Computed values

chalcopyrite cadmium silicon phosphide by OFR2 -> hole effective mass (harmonic mean over directions) 0.286 mₑ [measured: hole mass 0.7 m_e (chalcopyrite)]
vacancy-ordered double perovskite cesium tellurium bromide, +1.5% uniaxial strain along [001] by r2SCAN (remark: doubtful) -> hole effective mass (harmonic mean over directions) 1.634 mₑ